LAK with a full core hole on r²SCAN geometries gives an O atom (neighbours Zn at 1.94 Å (which has 4 O), Zn at 2.08 Å (6 O), In at 2.10 Å (6 O), Zn at 2.13 Å (5 O)) in amorphous form of InGaZnO₄ (defect-free, quenched sample 7, 1 eV broadening, energy scale calibrated to ZnO's measured peak) (remark: such values missed their lab check; a learned potential made the glass) a leading-edge position of the O K-edge XAS at σ_abs = 0.25 Mb of 531.47 eV, an E_centroid (O K-edge XAS, 528–548 eV) of 538.61 eV, an O K-edge XAS peak position (1st of 4 peaks) of 533.6 eV, an O K-edge absorption peak energy (2nd of 4 peaks) of 535.7 eV, an energy of the 3rd of 4 absorption maxima at the oxygen K edge of 541.4 eV and a 4th peak energy in O K-XANES (of 4 peaks) of 544.1 eV.